Simulation summary

[hybrid DFT (HSE06)] orthorhombic AlVCdO4 (Imma): formation energy from the elements = -2.44 eV atom⁻¹
[PET-OMat-S (machine-learned potential)] cubic AlSc3N4 (Pm-3m), (001) plane strained biaxially by +4.5%, remaining dimensions unchanged: E_strained − E_unstrained = 57.84 meV atom⁻¹, mean in-plane stress σ_∥ (positive = tensile) = 16.70 GPa
[DFT (r2SCAN)] cubic TaKO3, shear strain of +5.4% between the [001] and [110] directions (remark: doubtful: two programs disagree under PBEsol): lowest optical phonon frequency at Γ (imaginary shown as negative) = -74.08 cm^-1
[DFT (LDA)] tetragonal AgBaS2 (P4/mmm): density of states within about 0.4 eV of the Fermi energy = 0.368 states/eV per atom
[OFR2] tetragonal V2HfScP2 (I4mm): formation energy from the elements = -1.12 eV atom⁻¹
[PBEsol+DMFT] WMoTe4 (P-6m2): largest persistent d-electron local moment in the paramagnet = 0.047 Bohr magnetons, largest instantaneous d-shell moment m_inst = 1.785 Bohr magnetons
[DFT-PBEsol] tetragonal Cd2RbCsP2 (P4mm), +1.6% biaxial strain parallel to (001): E_strained − E_unstrained = 2.689 meV atom⁻¹, mean in-plane stress σ_∥ (positive = tensile) = 0.953 GPa
[DFT-PBEsol] trigonal AlGa3As4 (P3m1): lowest optical phonon frequency at Γ (imaginary shown as negative) = 47.99 cm^-1
[hybrid DFT (HSE06)] hexagonal MoCaB4 (P6/mmm): elastic tensor component C33 = 382.5 GPa, elastic tensor component C44 = 180.2 GPa, VRH Poisson's ratio = 0.128, polycrystalline longitudinal sound velocity = 9.763 km s⁻¹, transverse acoustic velocity v_T in polycrystalline form = 6.375 km s⁻¹, θ_D^el = 968.1 K
[SG4] cubic BiRb2Cs (Fm-3m): lowest optical phonon frequency at Γ (imaginary shown as negative) = 37.94 cm^-1
[r2SCAN+SOC] SnGe3Si6 (R3m): atomic volume = 22.2 A^3/atom
[DFT-PBEsol] tetragonal Sn3Si7 (I-4m2), at 0.5 gigapascals: lowest optical phonon frequency at Γ (imaginary shown as negative) = 28.10 cm^-1